Computed values

## P on an Al site at the Σ9 (221)[1$\bar{1}$0] symmetric tilt grain boundary of CsCl-structured NiAl, A = 0.74 nm² per solute
r2SCAN results
remark: not checked against measurements
solute binding energy at the most stable site relative to a substitutional site in bulk NiAl, negative if bound: -1.03 eV